First-principles data

Crystal & System & Functional & Remark & Lower limit of the stable charge-state range [e] \\
\hline
monoclinic Ga2O3 & complex of oxygen-site carbon and gallium-site beryllium & HSE06 & shallow levels aren't counted & -2 \\